{"formula": "a-InGaZnO4 cooled at a rate of 3 × 10¹² K/s", "case": "Zn atom (neighbours O at 1.93, 1.99, 2.02 and 2.03 Å; nearest metal Zn at 3.03 Å; 2.16 Å from the defect) at an O vacancy (charge +2; the missing O was bonded to 2 Ga and 2 Zn; nearest metals Ga at 2.1 Å, Zn at 2.2 Å, Zn at 2.3 Å, Ga at 2.3 Å and In at 3.4 Å)", "xc": "HSE06 on r²SCAN geometries", "remark": "such values missed their lab check; a learned potential made the glass", "nuclear quadrupole coupling constant C_Q of ⁶⁷Zn [MHz]": 23.8, "quadrupolar asymmetry": 0.32}
{"formula": "In-Ga-Zn oxide (amorphous, 1:1:4 metal atomic ratio)", "case": "Zn atom (bonded to 4 O; 3.69 Å from the defect) at interstitial H (charge +1; as a hydroxyl; nearest metals Zn at 2.3 Å, Zn at 2.4 Å, Zn at 2.4 Å, Zn at 2.6 Å and Zn at 2.7 Å)", "xc": "r2SCAN", "remark": "such values missed their lab check; a learned potential made the glass; includes a lasting rearrangement of the glass", "nuclear quadrupole coupling constant C_Q of ⁶⁷Zn [MHz]": -31.9, "quadrupolar asymmetry": 0.58}
{"formula": "non-crystalline Ga-Zn oxide of metal composition Ga:Zn = 1:2", "case": "Zn atom (bonded to 4 O; 3.96 Å from the defect) at an O vacancy holding one H (charge -1; as H on metal; the missing O was bonded to 2 Ga and 1 Zn; nearest metals Ga at 1.6 Å, Ga at 1.7 Å, Zn at 2.1 Å, Zn at 2.6 Å and Zn at 3.5 Å)", "xc": "HSE06 on r²SCAN geometries", "remark": "such values missed their lab check; a learned potential made the glass; metals trap two of the electrons, and in HSE06 such forms are almost never as stable as charge +1", "nuclear quadrupole coupling constant C_Q of ⁶⁷Zn [MHz]": 33.7}
{"formula": "In-Ga-Zn oxide (amorphous, 3:1:2 metal atomic ratio)", "case": "Zn atom (bonded to 4 O; 3.94 Å from the defect) at an O vacancy (charge 0; the missing O was bonded to 2 In and 2 Zn; nearest metals Zn at 1.7 Å, In at 2.0 Å, Zn at 2.3 Å, In at 2.5 Å and In at 3.2 Å)", "xc": "LAK on r²SCAN geometries", "remark": "such values missed their lab check; a learned potential made the glass; it may ionize in a larger cell", "nuclear quadrupole coupling constant C_Q of ⁶⁷Zn [MHz]": 20.0}
{"formula": "amorphous In-Ga-Zn oxide (In:Ga:Zn = 1:3:6)", "case": "Zn atom (bonded to 5 O; 3.19 Å from the defect) at interstitial H (charge -1; as H on metal; nearest metals Ga at 1.6 Å, Zn at 1.9 Å, Ga at 2.5 Å, Zn at 3.2 Å and Zn at 3.5 Å)", "xc": "HSE06 on r²SCAN geometries", "remark": "such values missed their lab check; a learned potential made the glass; usually not the lowest form at this charge", "nuclear quadrupole coupling constant C_Q of ⁶⁷Zn [MHz]": -16.0}
{"formula": "amorphous In-Zn oxide (In:Zn = 1:3)", "case": "Zn atom (bonded to 4 O; 2.85 Å from the defect) at an O vacancy holding two H (charge 0; as two H on metals; the missing O was bonded to 3 In and 1 Zn; nearest metals In at 2.1 Å, Zn at 2.1 Å, In at 2.2 Å, In at 2.6 Å and Zn at 2.9 Å)", "xc": "HSE06 on r²SCAN geometries", "remark": "such values missed their lab check; a learned potential made the glass; the sign means little, as η is near 1", "nuclear quadrupole coupling constant C_Q of ⁶⁷Zn [MHz]": -20.7}
{"formula": "non-crystalline In-Zn oxide of metal composition In:Zn = 1:5", "case": "Zn atom (bonded to 5 O at 2.00 to 2.29 Å), defect-free quenched configuration #2", "xc": "HSE06 on r²SCAN geometries", "remark": "such values missed their lab check; a learned potential made the glass", "nuclear quadrupole coupling constant C_Q of ⁶⁷Zn [MHz]": 14.6}
{"formula": "non-crystalline In-Zn oxide of metal composition In:Zn = 1:1", "case": "Zn atom (bonded to 4 O; 3.08 Å from the defect) at an O vacancy holding one H (charge -1; as H on metal; the missing O was bonded to 2 In and 1 Zn; nearest metals In at 1.9 Å, Zn at 2.1 Å, In at 2.2 Å, In at 3.2 Å and Zn at 3.6 Å)", "xc": "r2SCAN", "remark": "such values missed their lab check; a learned potential made the glass; the structure isn't a minimum in HSE06; it may ionize in a larger cell; metals trap two of the electrons, and in HSE06 such forms are almost never as stable as charge +1", "nuclear quadrupole coupling constant C_Q of ⁶⁷Zn [MHz]": 17.0, "quadrupolar asymmetry": 0.47}
{"formula": "In-Ga-Zn oxide (amorphous, 5:1:6 metal atomic ratio)", "case": "Zn atom (bonded to 4 O; 3.15 Å from the defect) at an O vacancy (charge +2; the missing O was bonded to 2 In and 2 Zn; nearest metals Zn at 2.3 Å, In at 2.4 Å, Zn at 2.5 Å, In at 2.6 Å and Zn at 3.0 Å)", "xc": "r2SCAN", "remark": "such values missed their lab check; a learned potential made the glass", "nuclear quadrupole coupling constant C_Q of ⁶⁷Zn [MHz]": 28.3, "quadrupolar asymmetry": 0.67}
{"formula": "In-Ga-Zn oxide (amorphous, 1:1:2 metal atomic ratio)", "case": "Zn atom (bonded to 4 O at 1.97 to 2.08 Å), defect-free quenched configuration #4", "xc": "r²SCAN with semicore states", "remark": "such values missed their lab check; a learned potential made the glass", "nuclear quadrupole coupling constant C_Q of ⁶⁷Zn [MHz]": -19.1}
{"formula": "In-Ga-Zn oxide (amorphous, 4:2:3 metal atomic ratio)", "case": "Zn atom (bonded to 4 O at 1.91 to 2.05 Å), defect-free quenched configuration #1", "xc": "LAK on r²SCAN geometries", "remark": "such values missed their lab check; a learned potential made the glass", "nuclear quadrupole coupling constant C_Q of ⁶⁷Zn [MHz]": -13.0}
{"formula": "In-Ga-Zn oxide (amorphous, 2:1:2 metal atomic ratio)", "case": "Zn atom (bonded to 5 O; 3.81 Å from the defect) at an O vacancy (charge +2; the missing O was bonded to 2 In and 2 Zn; nearest metals In at 2.4 Å, Zn at 2.7 Å, In at 2.8 Å, Zn at 3.2 Å and In at 3.6 Å)", "xc": "HSE06 on r²SCAN geometries", "remark": "such values missed their lab check; a learned potential made the glass; includes a lasting rearrangement of the glass", "nuclear quadrupole coupling constant C_Q of ⁶⁷Zn [MHz]": -18.8}